With ωB97X-D3(BJ), we obtain for gaseous W(O)Me2 (name: dimethyloxotungsten) (remark: a ground state's spin is unsure) a zero-point energy of 1.969 eV.